DFT results

scalar-relativistic Hartree-Fock gives a free pair of neutral krypton and mercury atoms (lowest state found, head-on (180° c.m. scattering), c.m. energies) (remark: not checked against measurements) a distance of closest approach (at 1 eV) of 2.728 Å, a distance of closest approach (at 3 eV) of 2.303 Å, a distance of closest approach (at 10 eV) of 1.879 Å, a distance of closest approach (at 30 eV) of 1.544 Å, a distance of closest approach (at 100 eV) of 1.221 Å and a distance of closest approach (at 300 eV) of 0.964 Å.